Calculated properties

We ran r2SCAN + harmonic transition-state theory on V_O near the a-HfO2/a-SiO2 interface, model 2 (5.3 Å into the amorphous SiO2 from interface 1, total charge 0, reaction: Si-Si + H2O → Si-OH + H-Si) (remark: one path at one site in one model; only H's modes are counted; no tunnelling; not checked against measurements) and found that its kinetic isotope effect on the forward rate, hydrogen over deuterium (at 125 °C) is 3.3, its kinetic isotope effect on the forward rate, hydrogen over deuterium (at 400 °C) is 2.3, its kinetic isotope effect on the reverse rate, hydrogen over deuterium (at 125 °C) is 1.7 and its kinetic isotope effect on the reverse rate, hydrogen over deuterium (at 400 °C) is 1.5. When a Si dangling bond (backed by two O and one Ge) near the interface of SiO2 on Ge(001) (1.1 Å into the amorphous SiO2 from interface 2, total charge 0, reaction: Si• + H2 → Si-H + H) is calculated with r2SCAN + harmonic transition-state theory (remark: one path at one site in one model; the bonds that change differ from those named; the released atom ends up bonded, not free; an end point may not be fully relaxed; the path dips below its start; only H's modes are counted; no tunnelling; the same calculation in HSE06 missed its lab check), the kinetic isotope effect on the forward rate, hydrogen over deuterium (at 125 °C) is 4.1 and the kinetic isotope effect on the forward rate, hydrogen over deuterium (at 400 °C) is 2.7. When a regular bond between Al and Sn near the interface of amorphous Al2O3 on (001) SnO (0.7 Å into the SnO from interface 1, total charge 0, reaction: Al-Sn + HF → Al-F + H-Sn) is calculated with r2SCAN+rVV10 + harmonic transition-state theory (remark: one path at one site in one model; may include a change elsewhere in the stack; more than one step, with one saddle converged; only H's modes are counted, with one too many at the saddle; no tunnelling; not checked against measurements), the kinetic isotope effect on the forward rate, hydrogen over deuterium (at 125 °C) is 2.5 and the kinetic isotope effect on the forward rate, hydrogen over deuterium (at 400 °C) is 1.6. When the •Si≡C3 defect near the interface of SiO2 on polar-face 4H-SiC in model 3 (0.6 Å into the 4H-SiC from interface 1, the Si face, (0001), of 4H-SiC against SiO2, total charge -1, reaction: Si-H + H in a bond of the channel → bare Si + H2) is calculated with r2SCAN + harmonic transition-state theory (remark: one path at one site in one model; the bonds that change differ from those named; only H's modes are counted; no tunnelling; the same calculation in HSE06 missed its lab check), the kinetic isotope effect on the forward rate, hydrogen over deuterium (at 125 °C) is 2.0, the kinetic isotope effect on the forward rate, hydrogen over deuterium (at 400 °C) is 1.6, the kinetic isotope effect on the reverse rate, hydrogen over deuterium (at 125 °C) is 1.7 and the kinetic isotope effect on the reverse rate, hydrogen over deuterium (at 400 °C) is 1.8. When an O vacancy near the interface between amorphous Al2O3 and monolayer WSe2, Al2O3 on top (1.7 Å into the amorphous Al2O3 from interface 1, total charge 0, reaction: the O vacancy + H2 → 2 H on its cations) is calculated with r2SCAN+rVV10 + harmonic transition-state theory (remark: one path at one site in one model; may include a change elsewhere in the stack; only H's modes are counted; no tunnelling; not checked against measurements), the kinetic isotope effect on the forward rate, hydrogen over deuterium (at 125 °C) is 2.7, the kinetic isotope effect on the forward rate, hydrogen over deuterium (at 400 °C) is 2.2, the kinetic isotope effect on the reverse rate, hydrogen over deuterium (at 125 °C) is 2.4 and the kinetic isotope effect on the reverse rate, hydrogen over deuterium (at 400 °C) is 1.7. We ran r2SCAN + harmonic transition-state theory on a threefold-coordinated Ge atom with one dangling bond and three Ge neighbours, near the interface between HfO2 and Ge(001) (0.7 Å into the Ge from interface 2, the lower (001) face of Ge against HfO2, total charge +1, reaction: Ge-H → bare Ge + H in a nearby bond) (remark: one path at one site in one model; an end point may not be fully relaxed; a carrier stays in the bands, so the reacting atoms have another charge; only H's modes are counted; no tunnelling; not checked against measurements) and found that its kinetic isotope effect on the forward rate, hydrogen over deuterium (at 125 °C) is 1.8 and its kinetic isotope effect on the forward rate, hydrogen over deuterium (at 400 °C) is 1.6. We ran r2SCAN + harmonic transition-state theory on an O vacancy near the SiO2/Al0.25Ga0.75N interface, polar faces of Al0.25Ga0.75N (1.1 Å into the amorphous SiO2 from interface 2, the N face, (000-1), of Al0.25Ga0.75N against SiO2, total charge +1, reaction: Si-H-Si → Si-Si + H on a nearby anion) (remark: one path at one site in one model; only H's modes are counted; no tunnelling; not checked against measurements) and found that its kinetic isotope effect on the forward rate, hydrogen over deuterium (at 125 °C) is 2.1, its kinetic isotope effect on the forward rate, hydrogen over deuterium (at 400 °C) is 1.7, its kinetic isotope effect on the reverse rate, hydrogen over deuterium (at 125 °C) is 3.9 and its kinetic isotope effect on the reverse rate, hydrogen over deuterium (at 400 °C) is 2.4. We ran r2SCAN + harmonic transition-state theory on a threefold-coordinated N with a dangling bond (bonded to three Ga) near the HfO2/GaN(0001) interface (1.2 Å into the GaN from interface 2, the N face, (000-1), of GaN against HfO2, total charge 0, reaction: N-H → bare N + H on a nearby anion) (remark: one path at one site in one model; only H's modes are counted; no tunnelling; not checked against measurements) and found that its kinetic isotope effect on the forward rate, hydrogen over deuterium (at 125 °C) is 4.2, its kinetic isotope effect on the forward rate, hydrogen over deuterium (at 400 °C) is 2.4, its kinetic isotope effect on the reverse rate, hydrogen over deuterium (at 125 °C) is 3.9 and its kinetic isotope effect on the reverse rate, hydrogen over deuterium (at 400 °C) is 2.5.